formula  space group  functional  result
MgRhCuIn  Pmmm  r2SCAN meta-GGA  ε_2 at 3 eV excluding the intraband (Drude) term 12; ε_2 at 5 eV excluding the intraband (Drude) term 7.2
YAu6Ga2  C2/m  r2SCAN meta-GGA  ε_2 at 3 eV excluding the intraband (Drude) term 9.8; ε_2 at 5 eV excluding the intraband (Drude) term 6.1
MgZr3O  Cmcm  r2SCAN meta-GGA  ε_2 at 3 eV excluding the intraband (Drude) term 13; ε_2 at 5 eV excluding the intraband (Drude) term 6.0
Ca2La2Ru  P4/mmm  r2SCAN meta-GGA  ε_2 at 3 eV excluding the intraband (Drude) term 7.8; ε_2 at 5 eV excluding the intraband (Drude) term 4.3
Sc2PTe  P63/mmc  r2SCAN meta-GGA  ε_2 at 3 eV excluding the intraband (Drude) term 9.8; ε_2 at 5 eV excluding the intraband (Drude) term 8.6
HfIr3Al2  P4/mmm  r2SCAN meta-GGA  ε_2 at 3 eV excluding the intraband (Drude) term 12; ε_2 at 5 eV excluding the intraband (Drude) term 10
GaZr2Te4  P2/m  r²SCAN+rVV10  ε_2 at 0.5 eV excluding the intraband (Drude) term 2.0; ε_2 at 0.75 eV excluding the intraband (Drude) term 4.0; ε_2 at 1 eV excluding the intraband (Drude) term 11; ε_2 at 1.25 eV excluding the intraband (Drude) term 15; ε_2 at 1.5 eV excluding the intraband (Drude) term 14; ε_2 at 2 eV excluding the intraband (Drude) term 6.4
LaMgZn  P-6m2  r2SCAN meta-GGA  ε_2 at 3 eV excluding the intraband (Drude) term 6.3; ε_2 at 5 eV excluding the intraband (Drude) term 5.4